r²SCAN run on orthorhombic Sr2Ca5Sn3N2 (space group Cmmm, orthorhombic) finished: formation energy = -0.91 eV/atom
r²SCAN run on ScAgSn (space group P63mc) (remark: metallic, and in good metals electrons carry most of the heat) finished: bulk over shear modulus = 1.99, longitudinal sound speed = 4.48 km/s, transverse sound speed = 2.46 km/s, mean sound speed = 2.74 km/s, Debye temperature = 293 K, minimum lattice thermal conductivity = 0.68 W/(m K)
r²SCAN+rVV10 run on C6H4N4S3 (space group P21/c) finished: energy above hull = 361 meV/atom, cohesive energy = 4.72 eV/atom, density = 1.71 g/cm³
r²SCAN run on tetragonal TaCu2Zn3 (space group P4/mmm, tetragonal) finished: absorption of a small sphere in water (400 to 700 nm) = 18 μm²/μm³, absorption of a small sphere in water (700 to 1350 nm) = 5.2 μm²/μm³
HSE06 run on monoclinic Na2AlRh2O6 (space group C2/m, monoclinic) finished: calculated band gap = 1.98 eV
r²SCAN+rVV10 run on trigonal La3PTe2 (space group P-3m1, trigonal) finished: volume = 31.6 Å³/atom
r²SCAN run on tetragonal LaPd2Al2 (space group I4/mmm, tetragonal) finished: states at the Fermi level per eV per atom of its element (La 5d) = 0.96, states at the Fermi level per eV per atom of its element (La 4f) = 0.13, states at the Fermi level per eV per atom of its element (Pd 4d) = 0.24, states at the Fermi level per eV per atom of its element (Al 3p) = 0.72
r²SCAN+rVV10 run on monoclinic C14H12N2O2 (space group Pc, monoclinic) finished: distance to the next valence band = 0.00 eV